{"compound": "D019 WIr3", "system": "face: (0 0 1)", "method": "r2SCAN+rVV10", "{0001} Wulff area fraction [%]": 13}
{"compound": "CsTi6Mo3C6O6", "space_group": "P-62m", "method": "r2SCAN", "shear modulus μ [GPa]": 47, "E [GPa]": 122}
{"compound": "Y10Rh3Pd27", "space_group": "I4/m", "method": "PBEsol", "remark": "the magnetic order is undecided", "maximum on-site magnetic moment [Bohr magnetons]": 0.07, "saturation magnetic polarisation Js [T]": 0.00, "magnitude of the spin polarization at the Fermi level [%]": 4, "min(E_non-FM) − EFM [meV per magnetic atom]": 0.0}
{"compound": "Ni3Pt13", "space_group": "Amm2", "method": "r2SCAN", "average volume per atom [Å³/atom]": 14.6}
{"compound": "CrPa2O8", "space_group": "P-1", "method": "r2SCAN", "calculated direct band gap [eV]": 2.56}
{"compound": "KY2AgTe4", "space_group": "Cmcm", "method": "r2SCAN+rVV10", "bulk modulus B [GPa]": 38}
{"compound": "(110)-oriented Sc2VO5 surface", "space_group": "Cmc21", "method": "r2SCAN+rVV10", "E_vac − E_VBM [eV]": 4.36}
{"compound": "MgRhSb", "space_group": "Pnma", "system": "(101) surface", "method": "r2SCAN+rVV10", "WF [eV]": 3.89}
{"compound": "NaGe10MoTe8Se4", "space_group": "P3m1", "method": "r2SCAN+rVV10", "bulk modulus B [GPa]": 39}
{"compound": "Fe14Pd44BeB", "space_group": "Pm", "method": "r2SCAN", "E_form [eV/atom]": -0.14}
{"compound": "ordered Ta1.25Nb0.75C", "space_group": "P21/m", "method": "r2SCAN", "bulk modulus B [GPa]": 260}
{"compound": "NbPS", "space_group": "Immm", "system": "compare: mixture", "method": "LDA against the same mixture relaxed again", "energy above the competing phase assemblage in the local-density approximation [meV/atom]": 32}
{"compound": "Na2Si7As6", "space_group": "C2/m", "method": "HSE06", "calculated direct band gap [eV]": 1.46}
{"compound": "Hf5In3", "space_group": "P63/mcm", "method": "r2SCAN", "E_form [eV/atom]": -0.20}
{"compound": "BaSb2O4", "space_group": "C2", "method": "r2SCANh", "average volume per atom [Å³/atom]": 20.3}
{"compound": "Zn13Ga2O16", "space_group": "R-3m", "method": "r2SCAN", "average volume per atom [Å³/atom]": 10.0}
{"compound": "Ba2ZnPoO6", "space_group": "Fm-3m", "method": "r2SCAN", "crystallographic density Dx [g/cc]": 7.49, "E_hull (compound itself excluded from the hull) [meV/atom]": -42, "E_coh [eV/atom]": 4.47}
{"compound": "Ni2ZnGa", "space_group": "P4/mmm", "method": "r2SCAN", "average volume per atom [Å³/atom]": 11.8}
{"compound": "Ta2W4Mo3", "space_group": "P4/nmm", "method": "r2SCAN", "calculated bandgap energy [eV]": 0.00}
{"compound": "Ca16Hf15TeO48", "space_group": "P1", "method": "PBE0", "average volume per atom [Å³/atom]": 12.8}
{"compound": "Zr2Mn3Si", "space_group": "P63/mmc", "method": "r2SCAN", "E_form [eV/atom]": -0.40}
{"compound": "Ti19V4O48", "space_group": "Cm", "method": "r2SCAN+U", "total magnetic moment per atom [μ_B/atom]": 0.00}
{"compound": "Ba2MgB6O12", "space_group": "R-3", "method": "r2SCAN", "total magnetic moment per atom [μ_B/atom]": 0.00}
{"compound": "Nb2FeNiSi2", "space_group": "Pmc21", "method": "r2SCAN", "E_form [eV/atom]": -0.65}
{"compound": "BaLaY4O8", "space_group": "P21/m", "method": "r2SCAN", "E_form [eV/atom]": -3.56}
{"compound": "CsGaS3", "space_group": "P21/c", "method": "r2SCAN", "E_form [eV/atom]": -1.00}
{"compound": "(011)-oriented BaLaBiBeS5 surface", "space_group": "P212121", "method": "r2SCAN+rVV10", "E_surf [J m-2]": 0.55}
{"compound": "K2PtTe2", "space_group": "Immm", "method": "HSE06", "calculated direct band gap [eV]": 2.20, "bandgap calculated with spin–orbit coupling (SOC) [eV]": 1.40}
{"compound": "Sr2LaW2N6", "space_group": "I4/mmm", "system": "temperature: 300", "method": "r2SCAN", "Γ_4ph/Γ_total of heat-carrying phonons at 300 K (r2SCAN, BTE) [%]": 4.4, "phonon mean free path at 50% cumulative lattice thermal conductivity at 300 K (BTE, r2SCAN) [nm]": 31.9}
{"compound": "(10-10)-oriented ordered Hg0.8Cd0.2Te surface", "space_group": "P3m1", "method": "r2SCAN+rVV10", "E_surf [J m-2]": 0.24}
{"compound": "Cs2AgAu2", "space_group": "Cmce", "method": "r2SCAN+rVV10", "E_form [eV/atom]": -0.18}
{"compound": "CaInN", "space_group": "P4/nmm", "system": "wavelength: 633, thickness: 10", "method": "r2SCAN, for the best-conducting or the mean polarisation", "remark": "above a zero of ε1 at 2.68 eV that is too damped to count", "energy of the lowest-lying plasmon mode for the most conducting or the mean polarization [eV]": 11.16}